1. Ni4Cd3Ge3 (space group No. 10): GGA-PBE density of states within about 0.2 eV of the Fermi energy 0.350 states/eV per atom
2. Sn7Ge (space group P-43m): GGA-PBE density of states within about 0.2 eV of the Fermi energy 0.092 states/eV per atom
3. PtPdSi2 (space group No. 11), ε_[100] = -1%, uniaxial: GGA-PBE density of states within about 0.2 eV of the Fermi energy 0.234 states/eV per atom
4. Au4PO4I (space group No. 12): r²SCAN density of states within about 0.2 eV of the Fermi energy 0.464 states/eV per atom
5. W2C (space group No. 162), (10-10)-plane biaxial strain: +2.4%, cell clamped out of plane: GGA-PBE density of states within about 0.2 eV of the Fermi energy 0.614 states/eV per atom
6. rutile NbO2: GGA-PBEsol density of states within about 0.2 eV of the Fermi energy 0.519 states/eV per atom
7. Ge7C (space group No. 156): GFN1-xTB (tight binding) density of states within about 0.2 eV of the Fermi energy 0.130 states/eV per atom, elastic stiffness coefficient c11 110.9 GPa, elastic stiffness coefficient c12 99.49 GPa, elastic stiffness coefficient c13 57.92 GPa, elastic stiffness coefficient c33 159.1 GPa, elastic stiffness coefficient c44 24.56 GPa
8. VNbO4 (space group No. 115): LDA density of states within about 0.2 eV of the Fermi energy 0.441 states/eV per atom, degree of spin polarisation around EF 82.20 %, maximum site-projected spin moment 1.502 Bohr magnetons